DFT results

[RPBE//r2SCAN+rVV10] hydroxylated hexagonal-phase La2O3 (0001) (OH coverage = 10.0 nm⁻²), reaction O-H* + O-Ta(NtBu)(NEt2)2* → (O)2Ta(NtBu)(NEt2)* + HNEt2 (later ligand exchange; following O-H* + Ta(NtBu)(NEt2)3 → O-Ta(NtBu)(NEt2)2* + HNEt2; the grafted Ta is bonded to one O and one OH of the surface), 1.20 nm² slab cell (remark: not checked against measurements; may be largely strain; other bonds change too): reaction energy to the separated products = -0.17 eV, ΔE_r to the adsorbed product state, prior to desorption = 0.47 eV, desorption energy of the gaseous product = -0.64 eV
[rev-vdW-DF2] *C2H6 → *C2H5 + *H on Mo5Si3(110) (Si-terminated) (remark: not checked against measurements): energy change of the surface reaction, each species adsorbed on its own = -0.28 eV
[r2SCAN+rVV10//rev-vdW-DF2] formation of AlH2* and Me-amd* from AlH2(Me-amd)* on the RuAl(110) surface terminated by aluminum and ruthenium, Me-amd: N,N'-dimethylacetamidinate (remark: this method puts whole depositions too far uphill; the slab's lower magnetic state isn't used): energy change of the surface reaction, each species adsorbed on its own = 0.95 eV
[optB88-vdW//rev-vdW-DF2] NH2N* → NHN* + H* on Rh(100) (remark: not checked against measurements): energy change of the surface reaction, each species adsorbed on its own = -0.62 eV